Calculated properties

Calculations on MgSnN2 in Pna21 with DFT-r2SCAN yield a magnetization M of 0.00 μ_B/atom.

With r²SCAN+rVV10, we obtain for BiSe in I4/mmm a magnetization M of 0.00 μ_B/atom.

With r²SCAN+rVV10, we obtain for Bi2Zn5S8 in P-4m2 a magnetization M of 0.00 μ_B/atom.

With DFT-r2SCAN, we obtain for AgReO4 in P42/m a magnetization M of 0.00 μ_B/atom.